DFT results

(2×1)-reconstructed Si(100) surface with each dimer atom capped by a single H, etch step (*Si)2(*SiH)Si• + F2(g) → (*Si)2(*SiH)SiF + F(g) (the dangling bond taking F from F2), 1.18 nm² supercell | HSE06-D3(BJ)//r2SCAN+rVV10 (remark: not checked against measurements; other bonds change too) | reaction energy (from the separated reactants to the separated products) -4.17 eV | reaction energy (from the separated reactants to the adsorbed products, before desorption) -7.99 eV | desorption energy of the gaseous product 3.82 eV
reaction H2* → 2 H* on Ni-terminated δ-Ni2Si(100) (axes b < a < c) precovered with 2.9 PF3 per nm², 1.05 nm² surface supercell | RPBE//rev-vdW-DF2 (remark: not checked against measurements) | reaction energy (each species adsorbed separately) -0.10 eV